Simulation summary

compound & symmetry & case & theory & remark & result \\
\hline
ZrHf$_{7}$O$_{16}$ & #1 & zirconium-on-hafnium antisite defect (ZrHf), 1a (0.02, 0.02, 0.5), allowed μ$_{i}$ giving the lowest defect ΔH$_{f}$ & r2SCAN with HSE06 band edges & further charges may be stable & midgap formation energy -0.01 eV \\
AlGaAg$_{2}$O$_{4}$ & #164 & - & r2SCAN meta-GGA & - & α$_{a}$ (300 K) 9.8 ×10⁻⁶ K⁻¹; linear thermal expansion coefficient α$_{b}$ at 300 K 9.8 ×10⁻⁶ K⁻¹; c-axis CTE at 300 K 4.7 ×10⁻⁶ K⁻¹ \\
33R-SiC & - & - & r2SCAN meta-GGA & signs depend on the cell's orientation & electronic contribution to the Pockels coefficient r$_{51}$ 0.53 pm/V; electronic contribution to the Pockels coefficient r$_{13}$ 0.55 pm/V; electronic contribution to the Pockels coefficient r$_{33}$ -0.92 pm/V; electronic contribution to the Pockels coefficient r$_{22}$ -0.07 pm/V \\
Co$_{15}$Ti$_{2}$Y$_{2}$ & #166 & - & r2SCAN+SOC & - & orbital moment of Y for c-axis magnetisation -0.019 μB; orbital moment of Ti for c-axis magnetisation -0.024 μB; Y orbital magnetic moment (spin quantization axis along a) -0.016 μB; Ti orbital magnetic moment (spin quantization axis along a) -0.024 μB \\
Ga$_{4}$Sm$_{9}$ & #87 & - & r2SCAN meta-GGA & - & E$_{f}$ -0.46 eV per atom \\
ZnKP & #194 & - & r2SCAN meta-GGA & - & hole polaron effective mass 0.52 m_e \\
PtNa$_{2}$Se$_{2}$ & #36 & native platinum interstitial (Pt$_{i}$) & HSE06 hybrid DFT & further charges may be stable & (+/0) CTL above the VBM 0.43 eV; (+/0) CTL below the CBM 1.40 eV \\
Ba8IrPt2 & C2/m & - & r2SCAN meta-GGA & - & electric field gradient V$_{zz}$ at Ir -4.55 ×10²¹ V/m²; η$_{Q}$(Ir) 0.65; absolute value of eQV_zz/h at the iridium nucleus 89.9 MHz; highest zero-field quadrupole resonance frequency of the Ir nuclei 48.0 MHz; electric field gradient V$_{zz}$ at Pt 6.90 ×10²¹ V/m²; η$_{Q}$(Pt) 0.54 \\
TiAlN$_{2}$ (001) (P4/mmm) [rock salt (100)]/GeTe (11-20) (R3m) & - & - & r2SCAN+rVV10 with HSE06 band edges & this method failed a lab check: a barrier's change between two metals on one substrate & n-SBH 0.21 eV; p-SBH 0.39 eV \\
Sn$_{2}$ZnAuCa$_{2}$ & #187 & - & r2SCAN meta-GGA & - & absolute value of eQV_zz/h at the gold nucleus 420 MHz; highest zero-field quadrupole resonance frequency of the Au nuclei 210 MHz \\
La$_{2}$SiO$_{5}$ (100) (P2$_{1}$/c) grown on SiO$_{2}$ (01-11) (P3$_{2}$21) & - & - & r2SCAN+rVV10 & - & work of separation W$_{sep}$ 1.07 J/m^2; dipole potential step across the interface -0.95 eV \\
Mg$_{2}$Ca$_{3}$Ba$_{2}$ & #65 & - & r2SCAN meta-GGA & - & net spin moment 0.00 μB/atom \\
normal spinel TiMg$_{2}$O$_{4}$ & - & aluminum substitutional on titanium (AlTi), at the chemical potential limit most favorable to the defect & r2SCAN with HSE06 band edges & further charges may be stable & defect formation energy at the valence band maximum (q = 0) 1.76 eV \\
Bi$_{2}$SrBaO$_{6}$ & #4 & - & r2SCAN+SOC & The undoped crystal's own electrons and holes change the coefficient by 10 μV/K or more up to 10¹⁸ per cm³ at 600 K and up to 10¹⁹ at 900 K, and the second set's often at heavier doping and lower temperature too. Those values, of which some even have their sign reversed, hang on the gap, and on giving electrons and holes the same relaxation time. r2SCAN usually makes a gap too narrow. HSE06 gives these bands a gap of 1.01 eV & intrinsic carrier density at 300 K 3.7e+14 per cm³ \\
Ba$_{3}$Nb$_{2}$O$_{18}$P$_{4}$ & #2 & titanium substitutional on niobium (TiNb) & r2SCAN with HSE06 band edges & - & (0/-) CTL above the VBM 1.54 eV; (0/-) CTL below the CBM 3.35 eV \\
Fr2CaZn3F12 & R-3m & - & HSE06 hybrid DFT & - & calculated band gap E$_{g}$ 0.16 eV \\